Calculated properties

short-circuited Ti(0001)/wurtzite Al0.86Sc0.14N(0001)/Ti(0001) capacitor, 8 cation planes thick, ordered alloy with zigzag chains of the rarer cation, hcp Ti strained to fit the film, single domain, at the interface that the polarization points toward | r²SCAN+rVV10 (remark: not checked against measurements; an interface reacted) | number of contacts from film N to electrode Ti, normalized by interface area 1.6 per nm² | minimum d(N–Ti) across the interface (film N, electrode Ti) 2.28 Å | mean contact distance between the film's nitrogen and the electrode's titanium atoms 2.28 Å | number of contacts from film Al to electrode Ti, normalized by interface area 26.3 per nm² | minimum d(Al–Ti) across the interface (film Al, electrode Ti) 2.64 Å | mean contact distance between the film's aluminum and the electrode's titanium atoms 3.02 Å